LiMgB3 (space group R-3m), spin-orbit: if heavy / linear response in r2SCAN / electron-phonon coupling λ: 0.64
Li2AlB2 (space group R-3m) / linear response in PBEsol / electron-phonon coupling λ: 0.68
ScZr2N3 (space group Immm) / linear response in r2SCAN / electron-phonon coupling λ: 0.51
ScZrH6 (space group Pm-3), spin-orbit: if heavy / linear response in r2SCAN / electron-phonon coupling λ: 0.64
Zr6NbN8 (space group Cm) / linear response in r2SCAN / electron-phonon coupling λ: 0.57
Tc5Si3 (space group P63/mcm), spin-orbit: if heavy / linear response in r2SCAN / electron-phonon coupling λ: 0.47
Y4Ni3Zn (space group Pmm2) / linear response in r2SCAN / electron-phonon coupling λ: 0.44
Ti2InB2 (space group P-6m2) / linear response in r2SCAN / electron-phonon coupling λ: 0.16